Computed values

OH-terminated α-cristobalite SiO2(101) bearing 4.9 single Si–OH groups per square nanometer, C atom (in a molecule with no bond to the surface; bonded to 2 H, O and C; one of 2 alike) of intact adsorbed ethylene glycol, surface coverage 0.61 nm⁻²
functional: r2SCAN ΔSCF on r2SCAN+rVV10 geometries
remark: its lab check passed, but had no case like this
core-level C 1s binding energy (from the vacuum level of the adsorbate-free surface, calibrated to one measured line): 292.55 eV

bare Ag(111), C atom (in C2H5; bonded to 3 H and C) of the adsorbed product of the step ZnEt2 → ZnEt* + Et*, coverage 0.87 per nm²
functional: r2SCAN ΔSCF on r2SCAN+rVV10 geometries
remark: its lab check passed, but had no case like this; the product may have lower forms
core-level C 1s binding energy (from the Fermi level, calibrated to one measured line): 284.13 eV